First-principles data

We ran r2SCAN+rVV10 on a (001) slab of ZrO₂ in the polar orthorhombic Pca2_1 phase between the VO₂ faces of shorted SrVO₃(001) electrodes (8 cation planes thick, cubic perovskite SrVO3 strained to fit the film, abrupt single-domain model, polarization counted from cubic fluorite, at the interface that the polarization points away from) (remark: not checked against measurements; the electrode is strained by up to 6.3%; an electrode reconstructed) and found that its areal density of contacts from the film's O to the electrode's V is 15.0 per nm², its shortest length of contacts from the film's O to the electrode's V is 2.00 Å, its mean length of contacts from the film's O to the electrode's V is 2.04 Å, its areal density of contacts from the film's Zr to the electrode's O is 7.5 per nm², its shortest length of contacts from the film's Zr to the electrode's O is 2.20 Å and its mean length of contacts from the film's Zr to the electrode's O is 2.20 Å.
When a Zn atom (neighbours O at 1.84, 1.85 and 2.01 Å; nearest metal In at 2.95 Å; 2.48 Å from the defect) at an O vacancy (charge +1; the missing O was bonded to 1 In, 1 Ga and 2 Zn; nearest metals In at 1.6 Å, Zn at 2.3 Å, Zn at 2.5 Å, Ga at 2.7 Å and Zn at 3.5 Å) in amorphous In-Ga-Zn oxide (In:Ga:Zn = 1:1:2) is calculated with r2SCAN meta-GGA (remark: a learned potential made the glass; this form is never the stable one in HSE06), the net s spin on the atom (in its PAW sphere) is -0.005 electrons, the net p spin on the atom (in its PAW sphere) is 0.010 electrons and the net d spin on the atom (in its PAW sphere) is 0.027 electrons.
We ran harmonic transition-state theory on r2SCAN+rVV10//rev-vdW-DF2 on the reaction cyclo[C(CH2CH3)CH(O)CHCHCHCH]* → PhEt* + O* on Ru(10-11) (PhEt: ethylbenzene) (remark: the same calculation in rev-vdW-DF2 missed its lab check on barriers) and found that its log10 of the forward rate constant in s⁻¹ (200 °C) is 6.8, its log10 of the forward rate constant in s⁻¹ (300 °C) is 7.9, its log10 of the forward rate constant in s⁻¹ (400 °C) is 8.7 and its log10 of the backward rate constant in s⁻¹ (300 °C, per site at unit coverages) is -4.3.
We ran r2SCAN + T-matrix on a Zn substitutional on Al in Al1 As1 (in the q = -1 charge state) (remark: not checked against measurements; the defect's scattering is probably a little low; a weak resonance can come from the cell's size) and found that its resonant phonon-scattering frequency is 2.3 THz.
When the vacancy-Al pair (V_Ga–Al_Ga) in Ga1 N1 (charge -2, spin 1/2, about C1 symmetry, nucleus: Ga with 4 N at 1.92 to 1.95 Å, 1.93 Å from the atom with the most spin) is calculated with r2SCAN on HSE06 geometries, the quadrupole coupling eQVzz/h of ⁶⁹Ga is -13.9 MHz and the net spin on the atom (in its Voronoi cell) is -0.004 electrons.
We ran ωB97M-V//r2SCAN+rVV10 on tBuOH adsorbed on α-quartz SiO2(0001) with 9.7 geminal silanols per nm² (non-dissociative adsorption, θ = 0.70 nm⁻²) (remark: the same calculation in r2SCAN+rVV10 missed its lab check) and found that its adsorption energy (negative if bound) is -0.68 eV.
When Ge in place of one Ta atom 4.2 Å below the Si-terminated TaSi2(10-12) surface is calculated with rev-vdW-DF2, the height of Ge above the clean surface's top atoms is -3.84 Å, the displacement of Ge from the lattice site is 0.65 Å, the distance from Ge to the nearest Si is 2.52 Å, the distance from Ge to the nearest Ta is 2.75 Å, the Bader charge of Ge is -0.15 e and the largest displacement of a host atom is 0.40 Å.
When an O atom (bonded to 1 In, 1 Ga and 1 Zn; 2.62 Å from the defect) at interstitial H (charge +1; as a hydroxyl; nearest metals In at 2.6 Å, In at 2.7 Å, Ga at 3.0 Å, Ga at 3.0 Å and Zn at 3.4 Å) in am-InGaZnO₄ is calculated with r2SCAN meta-GGA (remark: not checked against measurements; a learned potential made the glass; without the cell's charged background, about 0.2 eV higher per unit of positive charge; with the core hole its sign may differ), the initial-state O 1s binding-energy shift (relative to its element's mean in the defect-free film) is -0.19 eV and the initial-state O 1s binding-energy shift (relative to the same atom without the defect) is -0.01 eV.
When [Ni(C₂H₂N₃)(H₂O)₅]⁺(aq) (octahedral, triplet, ligand bound by 1 ring N; ligand, in any protonation state: 1,2,3-triazole) is calculated with ωB97M-V/SMD//B3LYP-D4 with no outer waters, the HOMO energy is -9.346 eV, the LUMO energy (may be a diffuse state) is 0.532 eV, the continuum solvation energy is -309.9 kJ/mol and the dipole moment (about the center of mass) is 8.10 D.
We ran B2GP-PLYP-D3(BJ)//ωB97X-D3(BJ) on the gas-phase dissociation B(O)Me → BO + CH3 (remark: not checked against measurements) and found that its bond dissociation energy at 0 K is 4.84 eV.
When the Ge-for-In substitution with H introduced near the bixbyite In₂O₃(001)/amorphous Al₂O₃ heterointerface (3.7 Å inside the bixbyite In₂O₃ layer, measured from interface 1) is calculated with HISS (remark: one site in one model; not checked against measurements), the passivation reaction energy (negative if exothermic) exchanging atoms with H2 molecules (Fermi level at mid-gap of bixbyite In2O3) is -1.29 eV.
When 3-hexyne adsorbed on amorphous Ta₂O₅ with 4.7 OH/nm² (at a gas pressure of 10 Pa, in a 1.27 nm² simulation cell) is calculated with transition-state theory on rev-vdW-DF2//r2SCAN+rVV10 (remark: not checked against measurements; one patch of a glass that a learned potential made; the slab has a lower form), the log10 of the equilibrium fractional coverage by the intact molecule, ignoring reactions (250 °C) is -5.3.
When a freestanding (001)-oriented HfO₂ thin film 3 cation layers thick, cut from the ferroelectric orthorhombic Pca2_1 phase (polar axis ∥ c, H₂O adsorbed on both sides (2 per side per 26 Å² cell), the positive side losing 1 H⁺ per cell to the negative side) is calculated with one-shot HSE06 on r2SCAN+rVV10 orbitals and geometries (remark: not checked against measurements; sensitive to the arrangement of H; the k-mesh can miss a band edge), the electron affinity (from the bulk band edge, polarization's positive face) is 0.62 eV and the electron affinity (from the bulk band edge, polarization's negative face) is 0.13 eV.
When interstitial H at the metastable form of the coincidence interface of tetragonal MoSi2(110) with O-terminated α-quartz SiO2(0001) (1 solute per 1.59 nm², 9:7 surface unit cell match, twist angle 19°, SiO₂ strain 4.4% and 4%) is calculated with r2SCAN meta-GGA (remark: not checked against measurements; an idealized interface, with no sites tried inside the SiO2; the partner has distorted; the clean interface may be only metastable; the host has moments that may be an artifact; the fracture surfaces are metastable; the conductor would break within itself first; the bare oxygen-rich face may have a lower form), the free-surface segregation energy from an interstitial site in bulk MoSi2 (negative if bound) (solute on the MoSi2 fracture surface) is -1.93 eV.
When Cu migration by the interstitial mechanism in Nb (Im-3m) is calculated with r2SCAN meta-GGA (remark: this method missed its lab check), the energy of the highest saddle above the substitutional guest is 2.36 eV.
We ran PBE0-D3(BJ)//ωB97X-D3(BJ) on electron-impact cracking of PO₂F gas to POF⁺ + O + 2e⁻ (remark: not checked against measurements) and found that its thermochemical threshold energy at 0 K is 16.45 eV.
We ran DD-PBE0 on HSE06 geometries on Al on Hf's site in HfZrO4 (Pc) (polar orthorhombic phase, Hf and Zr in alternate (001) planes, charge 0, spin 1/2, about C1 symmetry, nucleus: Zr with 7 O at 2.01 to 2.40 Å, 2.4 Å from the atom with the most spin) (remark: a lower, rearranged state exists; the isotropic part lacks core polarization) and found that its axial ⁹¹Zr hyperfine coupling b (A∥ = a + 2b) is -0.38 MHz.
When the jump of one solute Sb atom into a neighboring Ir vacancy in Ir (Fm-3m) (2.72 Å jump with fractional vector 0, 0.5, 0.5) is calculated with r2SCAN + a wind-force scattering model (remark: this method missed its lab check; its sign is often wrong in transition metals), the electron-wind coefficient K, the wind's effective charge times the resistivity (negative if pushed along the electron flow) (current along the jump) is 81 μΩ cm.
When the gas-phase dissociation ZnPh → Zn + Ph is calculated with ωB97M-V//ωB97X-D3(BJ) (remark: not checked against measurements), the bond dissociation energy at 0 K is 1.03 eV.
When the ligand transfer F* + Sn(acac)2 → acac* + SnF(acac), which hands acac to a top In atom (originally bonded to 3 O and 3 F) on F-terminated bixbyite In₂O₃(111) (3.4 F nm⁻²) (1.78 nm² slab cell) is calculated with HSE06-D3(BJ)//r2SCAN+rVV10 (remark: not checked against measurements; the product has a lower form), the reaction energy (from the separated reactants to the separated products) is -0.20 eV and the desorption energy of the gaseous product is 1.92 eV.
When the second transition state in the aqueous oxidation of the Si-Si bond of SiF3-Si(SiH3)3 (a cluster model of silicon) by H2O2 (3 further explicit waters, etchant at 1 mol/L, multistep oxidation; at this point: Si-O forms, Si-Si breaks, O-O breaks and H transfer) is calculated with B3LYP-D4/C-PCM, the Si-Si distance (bond to the leaving group) is 2.457 Å and the magnitude of the imaginary frequency is 368 cm-1.
When the Si-N bond-breaking reaction in wet etching of silicon nitride by aqueous HF plus H₃O⁺ (cluster model Si(NHSiH₃)₂(OH)-NHSiH₃) (associative mechanism, 3 additional explicit waters, preformed etchant complex at 1 mol/L) is calculated with ωB97M-V/SMD//B3LYP-D4 (remark: this method missed its lab check; ωB97M-V's Si-N barriers are far below those from measured etch rates), the Gibbs energy barrier at 25 °C (largest rise from the reactants or any minimum reached first) is 28.3 kJ/mol and the log10 of the Eyring rate per bond in s⁻¹ (25 °C, 1 mol/L of preassociated etchant) is 7.8.
When the gas-phase ion-pair formation e⁻ + BMeF2 → BMeF⁺ + F⁻ + e⁻ is calculated with PBE0-D3(BJ)//ωB97X-D3(BJ) (remark: not checked against measurements), the thermochemical threshold energy at 0 K is 10.98 eV.
When the reaction SiH3N(C(CH3)(NCH3))(CH3)* → Me-amd* + SiH3* on Ni-terminated δ-Ni2Si(100) (axes b < a < c) (Me-amd: N,N'-dimethylacetamidinate) is calculated with harmonic transition-state theory on rev-vdW-DF2 (remark: this method missed its lab check on barriers; it probably has a faster way to split; only an estimate, as no saddle converged), the log10 of the forward rate constant in s⁻¹ (200 °C) is 5.2, the log10 of the forward rate constant in s⁻¹ (300 °C) is 6.5, the log10 of the forward rate constant in s⁻¹ (400 °C) is 7.4, the log10 of the backward rate constant in s⁻¹ (300 °C, per site at unit coverages) is 3.0 and the log10 of the reaction probability per collision from the gas (300 °C) is 0.0.